PBEsol run on Sr4AsI5 in C2/m finished: cell volume per atom = 40 Å3/atom
r²SCAN run on CsBa2TaO5 in Immm, on the lattice of RbBa2TaO5 finished: softest optical mode frequency at q = 0 (negative if unstable) = 71.11 cm⁻¹, mean clamped-ion dielectric constant = 4.030, static refractive index n(0) averaged over directions = 2.007
SevenNet-0 (machine-learned potential) run on Mg9InSn2 in P4/mmm (remark: without LO-TO splitting) finished: highest phonon wavenumber at q = 0 (without LO–TO splitting) = 205 cm⁻¹
LDA run on ScCdNi4 in F-43m finished: cell volume per atom = 13 Å3/atom
r²SCAN run on ZrAuZn4 in P6/mmm finished: cell volume per atom = 16 Å3/atom
r²SCAN run on Ru3Zn in P-6m2, +1% biaxial strain in the (10-10) plane finished: softest optical mode frequency at q = 0 (negative if unstable) = 91.13 cm⁻¹
optB86b-vdW run on CoRh3Sn8 in P422 finished: near-Fermi-level density of states (DOS, window half-width ≈ 0.4 eV) = 0.455 states/eV per atom
PET-MAD-S 1.6 (machine-learned potential) run on Ba3Mg2Cu2As4 in P-3m1 (remark: without LO-TO splitting) finished: highest phonon wavenumber at q = 0 (without LO–TO splitting) = 281 cm⁻¹
PBEsol run on Li4Co in I4/m finished: cell volume per atom = 15 Å3/atom
BLYP run on ScTaO4 in C2/m finished: cell volume per atom = 14 Å3/atom
PBEsol run on TaCoCuAl in Pmm2 finished: enthalpy of formation = -0.1 eV/atom
optB86b-vdW run on Au3In in Pm-3m finished: near-Fermi-level density of states (DOS, window half-width ≈ 0.2 eV) = 0.323 states/eV per atom, Fermi velocity averaged over the Fermi surface = 11.40 10⁵ m/s